First-principles data

compound	system	method	remark	ΔE‡ from the separately adsorbed reactants [eV]
CH3C(O)CH2O + O → CH2C(O)CH2O + OH reaction with all species adsorbed on Cu(111)	-	optB88-vdW//rev-vdW-DF2	the same calculation in rev-vdW-DF2 missed its lab check	0.35
the reaction CCHCHCHCHC* + O* → CCHCHCHCC* + OH* on Ir(111)	-	RPBE//rev-vdW-DF2	-	1.64
the reaction CH3OH* + O* → CH3O* + OH* on W(110)	-	RPBE//rev-vdW-DF2	a lower minimum lies just before the saddle	0.52
c-[C(CH2)CHCHCHCH]* + O* → c-[C(CH)CHCHCHCH]* + OH* on Ru(0001)	-	rev-vdW-DF2	this method missed its lab check	1.76
reaction PhEt* + O* → cyclo[C(CHCH3)CHCHCHCHCH]* + OH* on Mo(110)	PhEt: ethylbenzene	optB88-vdW//rev-vdW-DF2	the same calculation in rev-vdW-DF2 missed its lab check	1.30
reaction NbH3Cp2* + H* → NbH3(Cp)* + CpH* on Si-terminated NbSi2(10-12)	-	r2SCAN+rVV10//rev-vdW-DF2	the same calculation in rev-vdW-DF2 missed its lab check; the saddle is only one stage's, and another may be higher; the barrier may be far too high, as the path may not begin at the reactant's lowest pose; DFT didn't follow the whole path	1.57
elementary step Al(N(CH3)2)3* + IrCl(CO)3* → Al(N(CH3)2)3Cl* + Ir(CO)3* on IrAl(110) with mixed Al/Ir termination	-	rev-vdW-DF2	this method missed its lab check; a much lower path may exist	1.26
the reaction TaI5* + AlCl3* → AlCl3I* + TaI4* on Al-terminated Al3Ta(110)	-	RPBE//rev-vdW-DF2	close to its periodic image, so may depend on the cell's size; further bonds break past the saddle	0.95